Simulation summary

| Crystal | Space group | System | Functional | Remark | Initial-state Ga 2p binding-energy shift from the perfect crystal (mean over 11 atoms 3.2 Å from the defect's centre) [eV] |
|---|---|---|---|---|---|
| wurtzite GaN | P63mc | Mg on Ga's site, charge -1 | r2SCAN | such values missed their lab check, which had only other elements | -0.48 |